First-principles data

When a surface O atom (bonded to H and Al, and to Ti of the adsorbate; 0.3 Å below the adsorbate-free surface's top heavy atom) beside intact adsorbed TiCl4 on OH-terminated amorphous Al2O3 (7.2 OH nm⁻²) (coverage 0.90 × 10¹⁴ cm⁻²) is calculated with r²SCAN on r²SCAN+rVV10 geometries (remark: one small patch, and a learned potential made the glass; the surface is metastable, as it has a lower form), the Bader atomic charge q(O) in the electronic ground state is -1.41 e and the final-state Bader charge of O, including the core-hole charge is -0.88 e.